We ran Stillinger-Weber (force field) on Cd4Se3S in Amm2 and found that its V/N is 29.3 Å³ per atom.

When ZnHgSSe in Cc is calculated with MACE-MPA-0 (machine-learned potential), the B0 is 52 GPa.

We ran HSE06 hybrid DFT on a (0001)-oriented surface of Mg-In compound Mg2In3 in R-3m (12.2 Å slab) and found that its D(E) averaged from about 0.2 eV below to about 0.2 eV above EF is 0.474 states/eV per atom.

When neutral H in an interstitial position in Sc-Cu-In compound ScCu9In2 in C2/m (36-atom simulation cell) is calculated with DFT (PBEsol), the D(E) averaged from about 0.4 eV below to about 0.4 eV above EF is 0.444 states/eV per atom.

When the V-Pt compound VPt8 in I4/mmm is calculated with HISS, the D(E) averaged from about 0.4 eV below to about 0.4 eV above EF is 0.727 states/eV per atom.

When the Mg-In-Bi compound Mg2InBi in Pmmn is calculated with DFT (PBEsol), the V/N is 24.7 Å³ per atom.

We ran r2SCAN+D3(BJ) on a neutral missing Ca atom (4-fold site) in calcium niobium nitride Ca3NbN3 in Cmcm (28-atom supercell, elemental reference states) and found that its E_f is 4.59 eV.

We ran HISS on YAgSSe in R-3m and found that its calculated bandgap energy is 2.82 eV.

We ran HSE06 hybrid DFT on neutral Hg on the Te site in Cd2HgSeTe2 in C2 (24-atom simulation cell) and found that its calculated largest spacing between adjacent energy levels near the Fermi level is 0.207 eV.

We ran DFT (PBEsol) on a thin film exposing the (001) face of AgNiO2 (silver nickelate) (approximately 7 Å thick, indexed in the ordered unit cell, with Na on the outermost Ag sites) and found that its D(E) averaged from about 0.2 eV below to about 0.2 eV above EF is 0.506 states/eV per atom, its spin polarization P close to the Fermi level is -67.16 % and its largest local magnetic moment (spin contribution) is 0.355 Bohr magnetons.

When the manganese cobalt iridium silicide Mn3CoIr2Si6 in C2/m is calculated with MACE-MPA-0 (machine-learned potential), the V/N is 11.4 Å³ per atom.

We ran HSE06 hybrid DFT on a neutral missing As atom in a sheet of AsSe2 (30-atom simulation cell) (remark: doubtful: the k-mesh, or the interpolation on it, may be too coarse) and found that its calculated largest spacing between adjacent energy levels near the Fermi level is 1.247 eV, its total spin magnetic moment of the cell is 1 Bohr magnetons and its largest local magnetic moment (spin contribution) is 0.196 Bohr magnetons.